Simulation summary

| Compound | Symmetry | Method | Energy relative to the P-1 structure [meV/atom] |
|---|---|---|---|
| cubic AlCu | Pm-3m | MACE-MPA-0 (machine-learned potential) | 61.49 |